First-principles data

| Crystal | Case | Theory | Remark | Result |
|---|---|---|---|---|
| polar orthorhombic (Pca21) Hf0.5Zr0.5O2 with In on 12.5% of the cation sites and compensating vacancies on 3.12% of the O sites | stress-free, one quasi-random Hf14Zr14In4O62 cell, single domain, axis 1 the long one and 3 along the polarization as counted from fluorite | DFT-LDA | not checked against measurements; the polar phase is strongly distorted | elastic constant C11 347 GPa; elastic constant C22 409 GPa; elastic constant C33 408 GPa; elastic constant C23 147 GPa; elastic constant C13 120 GPa; elastic constant C12 149 GPa |
| noncentrosymmetric orthorhombic Pca2₁ polymorph of HfO2 | (001) film at -2% biaxial strain, single domain, axis 1 the long one and 3 along the polarization as counted from fluorite | GGA-PBEsol | not checked against measurements | elastic constant C11 464 GPa; elastic constant C22 410 GPa; elastic constant C33 424 GPa; elastic constant C23 153 GPa; elastic constant C13 147 GPa; elastic constant C12 203 GPa |
| polar orthorhombic (space group No. 29) ZrO2 co-substituted with La (12.5% of cation sites) and Si (6.25% of cation sites) plus compensating O-site vacancies (3.12% of O sites) | stress-free, one quasi-random Zr26La4Si2O62 cell, single domain, axis 1 the long one and 3 along the polarization as counted from fluorite | r²SCAN+rVV10 | not checked against measurements; the polar phase is strongly distorted | elastic constant C11 265 GPa; elastic constant C22 310 GPa; elastic constant C33 313 GPa; elastic constant C23 117 GPa; elastic constant C13 101 GPa; elastic constant C12 115 GPa |
| polar orthorhombic ZrO2 (space group 29) with cation-site Ga at 6.25% and compensating O vacancies on 1.56% of the O sublattice | (001) film at +1% biaxial strain, one quasi-random Zr30Ga2O63 cell, single domain, axis 1 the long one and 3 along the polarization as counted from fluorite | r²SCAN+rVV10 | not checked against measurements | elastic constant C11 280 GPa; elastic constant C22 366 GPa; elastic constant C33 372 GPa; elastic constant C23 123 GPa; elastic constant C13 90 GPa; elastic constant C12 99 GPa |
| (Zn, Zr)-codoped w-AlN with Zn on 16.7% and Zr on 16.7% of cation sites | (0001) film at -2% biaxial strain, one quasi-random Al32Zn8Zr8N48 cell, single domain | GGA-PBEsol | not checked against measurements | elastic constant C11 311 GPa; elastic constant C12 153 GPa; elastic constant C13 126 GPa; elastic constant C33 291 GPa; elastic constant C44 74 GPa |
| wurtzite AlN with O on 6.25% of the anion sites and compensating vacancies on 2.08% of the cation sites | (0001) film at +2% biaxial strain, Al47N45O3 cell, single domain | r²SCAN | not checked against measurements | elastic constant C11 354 GPa; elastic constant C12 105 GPa; elastic constant C13 102 GPa; elastic constant C33 308 GPa; elastic constant C44 124 GPa |
| (Zn, Hf)-codoped w-Al0.75Sc0.25N with Zn on 8.33% and Hf on 8.33% of cation sites | stress-free, one quasi-random Al28Sc12Hf4Zn4N48 cell, single domain | HSE | not checked against measurements | elastic constant C11 300 GPa; elastic constant C12 145 GPa; elastic constant C13 132 GPa; elastic constant C33 204 GPa; elastic constant C44 97 GPa |
| Pca2₁ ZrO2 with 18.8% Sn on the cation sites | stress-free, one quasi-random Zr26Sn6O64 cell, single domain, axis 1 the long one and 3 along the polarization as counted from fluorite | DFT-LDA | not checked against measurements | elastic constant C11 301 GPa; elastic constant C22 372 GPa; elastic constant C33 348 GPa; elastic constant C23 115 GPa; elastic constant C13 72 GPa; elastic constant C12 122 GPa |
| polar orthorhombic (Pca21) ZrO2 with Cr on 6.25% of the cation sites and compensating vacancies on 1.56% of the O sites | stress-free, one quasi-random Zr30Cr2O63 cell, single domain, axis 1 the long one and 3 along the polarization as counted from fluorite | DFT-LDA | not checked against measurements | elastic constant C11 370 GPa; elastic constant C22 382 GPa; elastic constant C33 359 GPa; elastic constant C23 133 GPa; elastic constant C13 127 GPa; elastic constant C12 159 GPa |
| polar orthorhombic HfO2 (space group 29) with cation-site B at 12.5% and compensating O vacancies on 3.12% of the O sublattice | stress-free, one quasi-random Hf28B4O62 cell, single domain, axis 1 the long one and 3 along the polarization as counted from fluorite | r²SCAN+rVV10 | not checked against measurements | elastic constant C11 321 GPa; elastic constant C22 318 GPa; elastic constant C33 364 GPa; elastic constant C23 104 GPa; elastic constant C13 103 GPa; elastic constant C12 106 GPa |
| wurtzite AlN with Be on 12.5% of the cation sites and Hf on 12.5% of the cation sites | stress-free, one quasi-random Al36Be6Hf6N48 cell, single domain | r²SCAN | not checked against measurements | elastic constant C11 346 GPa; elastic constant C12 142 GPa; elastic constant C13 126 GPa; elastic constant C33 283 GPa; elastic constant C44 112 GPa |
| polar orthorhombic HfO2 (space group 29) with cation-site Ba at 3.12% and compensating O vacancies on 1.56% of the O sublattice | (111) film at 0% biaxial strain, one quasi-random Hf31BaO63 cell, single domain, axis 1 the long one and 3 along the polarization as counted from fluorite | DFT-LDA | not checked against measurements | elastic constant C11 407 GPa; elastic constant C22 379 GPa; elastic constant C33 375 GPa; elastic constant C23 127 GPa; elastic constant C13 127 GPa; elastic constant C12 158 GPa |
| wurtzite ZnO doped with 16.7% Mg on the cation sites | (0001) film at 0% biaxial strain, one quasi-random Zn40Mg8O48 cell, single domain | DFT-LDA | not checked against measurements | elastic constant C11 217 GPa; elastic constant C12 133 GPa; elastic constant C13 119 GPa; elastic constant C33 223 GPa; elastic constant C44 40 GPa |
| polar orthorhombic (space group No. 29) HfO2 co-substituted with Al (3.12% of cation sites) and Gd (3.12% of cation sites) plus compensating O-site vacancies (1.56% of O sites) | stress-free, one quasi-random Hf30AlGdO63 cell, single domain, axis 1 the long one and 3 along the polarization as counted from fluorite | DFT-LDA | not checked against measurements | elastic constant C11 382 GPa; elastic constant C22 399 GPa; elastic constant C33 392 GPa; elastic constant C23 135 GPa; elastic constant C13 122 GPa; elastic constant C12 155 GPa |
| polar orthorhombic HfO2 (space group 29) with cation-site Nd at 18.8% and compensating O vacancies on 4.69% of the O sublattice | stress-free, one quasi-random Hf26Nd6O61 cell, single domain, axis 1 the long one and 3 along the polarization as counted from fluorite | DFT-LDA | not checked against measurements; the polar phase is strongly distorted | elastic constant C11 372 GPa; elastic constant C22 374 GPa; elastic constant C33 371 GPa; elastic constant C23 144 GPa; elastic constant C13 133 GPa; elastic constant C12 147 GPa |
| wurtzite GaN with O on 12.5% of the anion sites and compensating vacancies on 4.17% of the cation sites | stress-free, Ga46N42O6 cell, single domain | r²SCAN | not checked against measurements | elastic constant C11 324 GPa; elastic constant C12 121 GPa; elastic constant C13 88 GPa; elastic constant C33 361 GPa; elastic constant C44 88 GPa |
| polar orthorhombic (space group No. 29) HfO2 co-substituted with La (6.25% of cation sites) and Ce (3.12% of cation sites) plus compensating O-site vacancies (1.56% of O sites) | stress-free, one quasi-random Hf29La2CeO63 cell, single domain, axis 1 the long one and 3 along the polarization as counted from fluorite | DFT-LDA | not checked against measurements | elastic constant C11 382 GPa; elastic constant C22 377 GPa; elastic constant C33 381 GPa; elastic constant C23 137 GPa; elastic constant C13 133 GPa; elastic constant C12 155 GPa |
| polar orthorhombic Hf0.5Zr0.5O2 (space group 29) with cation-site Be at 9.38% and compensating O vacancies on 4.69% of the O sublattice | stress-free, one quasi-random Zr15Hf14Be3O61 cell, single domain, axis 1 the long one and 3 along the polarization as counted from fluorite | r²SCAN+rVV10 | not checked against measurements | elastic constant C11 338 GPa; elastic constant C22 335 GPa; elastic constant C33 346 GPa; elastic constant C23 121 GPa; elastic constant C13 118 GPa; elastic constant C12 138 GPa |
| (Ca, Zr)-codoped w-AlN with Ca on 16.7% and Zr on 16.7% of cation sites | (0001) film at +3% biaxial strain, one quasi-random Al32Ca8Zr8N48 cell, single domain | DFT-LDA | not checked against measurements | elastic constant C11 245 GPa; elastic constant C12 122 GPa; elastic constant C13 113 GPa; elastic constant C33 152 GPa; elastic constant C44 97 GPa |
| wurtzite AlN doped with 33.3% Sc on the cation sites | (0001) film at -1% biaxial strain, one quasi-random Al32Sc16N48 cell, single domain | r²SCAN+rVV10 | not checked against measurements | elastic constant C11 322 GPa; elastic constant C12 158 GPa; elastic constant C13 137 GPa; elastic constant C33 236 GPa; elastic constant C44 96 GPa |
| polar orthorhombic Hf0.5Zr0.5O2 (space group 29) with cation-site Y at 6.25% and compensating O vacancies on 1.56% of the O sublattice | (001) film at +3% biaxial strain, one quasi-random Hf15Zr15Y2O63 cell, single domain, axis 1 the long one and 3 along the polarization as counted from fluorite | r²SCAN+rVV10 | not checked against measurements | elastic constant C11 154 GPa; elastic constant C22 332 GPa; elastic constant C33 325 GPa; elastic constant C23 96 GPa; elastic constant C13 45 GPa; elastic constant C12 27 GPa |
| wurtzite AlN doped with 4.17% In on the cation sites | stress-free, one quasi-random Al46In2N48 cell, single domain | HSE | not checked against measurements | elastic constant C11 396 GPa; elastic constant C12 139 GPa; elastic constant C13 109 GPa; elastic constant C33 376 GPa; elastic constant C44 118 GPa |
| polar orthorhombic HfO2 (space group 29) with cation-site Sr at 3.12% and compensating O vacancies on 1.56% of the O sublattice | (111) film at +1% biaxial strain, one quasi-random Hf31SrO63 cell, single domain, axis 1 the long one and 3 along the polarization as counted from fluorite | DFT-LDA | not checked against measurements | elastic constant C11 383 GPa; elastic constant C22 386 GPa; elastic constant C33 382 GPa; elastic constant C23 127 GPa; elastic constant C13 121 GPa; elastic constant C12 150 GPa |
| Pca2₁ ZrO2 with 6.25% Ce on the cation sites | (001) film at 0% biaxial strain, one quasi-random Zr30Ce2O64 cell, single domain, axis 1 the long one and 3 along the polarization as counted from fluorite | r²SCAN | not checked against measurements | elastic constant C11 340 GPa; elastic constant C22 380 GPa; elastic constant C33 374 GPa; elastic constant C23 128 GPa; elastic constant C13 104 GPa; elastic constant C12 134 GPa |